PtRh₂Ru [I4/mmm]; OFR2; calculated band gap: 0.00 eV
PH4Br [P4/nmm], +4.5% shear strain between [100] and [001]; DD-r2SCANH; calculated band gap: 6.53 eV
FeNbO4 [Pnc2], on the lattice of ScNbO4; SevenNet-0 (machine-learned potential); lowest optical phonon at the zone centre (negative if imaginary): 87.36 cm⁻¹
Mo3Rh2Cu3 [P-4m2]; DFT (r2SCAN); resistivity from phonons at 300 K (in the basal plane): 32.07 μΩ cm; resistivity from phonons at 300 K (along c): 34.78 μΩ cm; electron-phonon coupling constant λ: 0.541; electrons' mean free path at 300 K: 3.788 nm
rhombohedral BN; DFT (LDA); lowest optical phonon at the zone centre (negative if imaginary): 724.1 cm⁻¹
WTa2Pt [P4/mmm]; DFT (r2SCAN); volume: 16.7 Å³ per atom
BiS₆SbY₂ [Pm]; DFT (r2SCAN); calculated band gap: 1.06 eV
AgBiBr₆Fr₂ [Fm-3m]; PET-MAD-S 1.6 (machine-learned potential); bulk modulus: 27 GPa
Al₃Ge₂PdSr₃ [P-62m], on the lattice of Ca3PdAl3Ge2; HLE17 (remark: doubtful); density of states within about 0.2 eV of the Fermi level: 0.397 states/eV per atom
AgIn₂Li [Fm-3m]; GAM; density of states within about 0.2 eV of the Fermi level: 0.331 states/eV per atom; mean Fermi velocity: 12.98 10⁵ m/s
Al₂AsIn₂P₃ [R3m], +1% uniaxial strain along [0001]; DFT (r2SCAN) (remark: without LO-TO splitting); top optical phonon: 438 cm⁻¹
Ag₂BaSi₂ [I4/mmm]; DFT (r2SCAN); lowest optical phonon at the zone centre (negative if imaginary): 64.62 cm⁻¹
Cs2K3NaH4Br2 [Amm2]; hybrid DFT (HSE06) (remark: doubtful); hole mass (harmonic mean over directions): 2.368 m_e
PtRuZnZr [F-43m]; HSEsol (remark: without LO-TO splitting); top optical phonon: 222 cm⁻¹
Sb₂Si₂TaV [P4mm]; hybrid DFT (HSE06); lowest optical phonon at the zone centre (negative if imaginary): 116.4 cm⁻¹
N₃RuTaV [P3]; hybrid DFT (HSE06) (remark: doubtful: it includes the strain energy of another functional's geometry); energy of formation: -0.53 eV per atom